PbSn in Pmma by WC → lowest optical phonon at the zone centre (negative if imaginary) 13.37 cm⁻¹
CuPt-ordered In0.5Al0.5P in #160 by PBEsol → lowest optical phonon at the zone centre (negative if imaginary) 74.58 cm⁻¹
Cs2FBr in Fm-3m by PBEsol → lowest optical phonon at the zone centre (negative if imaginary) -57.23 cm⁻¹, mean electronic relative permittivity 2.874, long-wavelength refractive index (mean over directions) 1.695, birefringence (extraordinary less ordinary index) 0.000
monoclinic GaAl6NAs6 in #8 by GFN1-xTB (tight binding) → lowest optical phonon at the zone centre (negative if imaginary) 46.69 cm⁻¹
spinel CdCr2S4 by PBE → lowest optical phonon at the zone centre (negative if imaginary) 92.38 cm⁻¹
tetragonal BaFe2ZrO6 in #123 by MACE-MPA-0 (machine-learned potential) → lowest optical phonon at the zone centre (negative if imaginary) -221.5 cm⁻¹
orthorhombic ZrSi in #65 by PBEsol → lowest optical phonon at the zone centre (negative if imaginary) 111.8 cm⁻¹
zinc-blende InP, -1% biaxial strain in the (001) plane by rev-vdW-DF2 → lowest optical phonon at the zone centre (negative if imaginary) 291.5 cm⁻¹
orthorhombic ordered Si0.5Ge0.5 in #53, -3% biaxial strain in the (001) plane, other dimensions held by Tersoff (force field) → lowest optical phonon at the zone centre (negative if imaginary) 119.3 cm⁻¹
hexagonal MoP, -3% uniaxial strain along [11-20] by PBEsol → lowest optical phonon at the zone centre (negative if imaginary) 413.8 cm⁻¹
monoclinic ZrPtSe4 in #10 by rev-vdW-DF2 → lowest optical phonon at the zone centre (negative if imaginary) -113.2 cm⁻¹
L12 Co3Pt by PBEsol → lowest optical phonon at the zone centre (negative if imaginary) 117.6 cm⁻¹
cubic TaWCo4 in #216 by PET-OMat-S (machine-learned potential) → lowest optical phonon at the zone centre (negative if imaginary) -61.09 cm⁻¹
orthorhombic Zn3Pt3Si2 in #47 by MACE-MPA-0 (machine-learned potential) → lowest optical phonon at the zone centre (negative if imaginary) -48.02 cm⁻¹
cubic SbK3 in #225 by r2SCAN → lowest optical phonon at the zone centre (negative if imaginary) 62.36 cm⁻¹
6H-ZnS in #186, -4.5% uniaxial strain along [0001], other dimensions held by PBE → lowest optical phonon at the zone centre (negative if imaginary) 40.83 cm⁻¹, mean electronic relative permittivity 5.930; vs measured: unstrained ZnS (zincblende, F-43m): electronic permittivity = 5.07
NbSnS4, sheet by PBEsol → lowest optical phonon at the zone centre (negative if imaginary) -35.35 cm⁻¹
monoclinic IrCoNi2Si4 in #6 by SevenNet-0 (machine-learned potential) → lowest optical phonon at the zone centre (negative if imaginary) 105.2 cm⁻¹
Mg2SSe in P4/mmm, +1.5% uniaxial strain along [110], other dimensions held by r2SCAN → lowest optical phonon at the zone centre (negative if imaginary) 95.50 cm⁻¹
cubic Pt2ZnSn in #216 by PBEsol → lowest optical phonon at the zone centre (negative if imaginary) 92.89 cm⁻¹
orthorhombic ordered InP0.25As0.75 in #35, +3.6% biaxial strain in the (100) plane, other dimensions held by PET-OMAD-S+D3(BJ) (machine-learned potential) → lowest optical phonon at the zone centre (negative if imaginary) 51.22 cm⁻¹
α-LiAlO2 in #166, +2.4% uniaxial strain along [1-100], other dimensions held by vdW-DF-C09 → lowest optical phonon at the zone centre (negative if imaginary) 225.7 cm⁻¹
B4 ZnO, +0.5% uniaxial strain along [0001] by PBE → lowest optical phonon at the zone centre (negative if imaginary) 92.63 cm⁻¹
rhombohedral ordered Hg0.5Zn0.5Se in #160, -2% biaxial strain in the (0001) plane by Stillinger-Weber (force field) → lowest optical phonon at the zone centre (negative if imaginary) 58.10 cm⁻¹
cubic InTe in #225, -2% uniaxial strain along [001] by PBE → lowest optical phonon at the zone centre (negative if imaginary) 70.37 cm⁻¹
trigonal TiS2 in #164, +2.4% biaxial strain in the (0001) plane by PBE+D3(BJ) → lowest optical phonon at the zone centre (negative if imaginary) 141.1 cm⁻¹
rock-salt LaP, +2.4% biaxial strain in the (001) plane by RPBE → lowest optical phonon at the zone centre (negative if imaginary) 115.8 cm⁻¹
orthorhombic Cd2ZnS2Se in #44, -2.4% uniaxial strain along [010] by PBEsol → lowest optical phonon at the zone centre (negative if imaginary) 51.79 cm⁻¹
PbBr2, two-dimensional structure by PBE → lowest optical phonon at the zone centre (negative if imaginary) 57.66 cm⁻¹
rhombohedral CsLaCl4 in #166, at 4.5 GPa by WC → lowest optical phonon at the zone centre (negative if imaginary) 47.97 cm⁻¹
Ti2Pt2SiGe in P-4m2, -3.6% uniaxial strain along [100] by AM05 → lowest optical phonon at the zone centre (negative if imaginary) 112.1 cm⁻¹
BaZnF2Cl2 in R-3m by PET-MAD-S 1.6+D3(BJ) (machine-learned potential) → lowest optical phonon at the zone centre (negative if imaginary) -176.0 cm⁻¹